Simulation summary

* monoclinic HfO2 (space group P21/c), N on O's site next to Si on Hf's site: r²SCAN (remark: some electrons of N_O–Si_Hf(-3) may be the host's own; some electrons of Si_Hf(-2) may be the host's own) binding energy (positive if they attract) (N_O(-1) + Si_Hf(-2) → N_O–Si_Hf(-3)) -0.64 eV